Simulation summary

Compound, Symmetry, Functional, Surface energy [J/m2]
(110) Cs2 Se4 Te1 surface, C2/m, r²SCAN+rVV10, 0.2
(112̄0) Ga2 O6 Sr3 surface, R3̄, r2SCAN, 1.0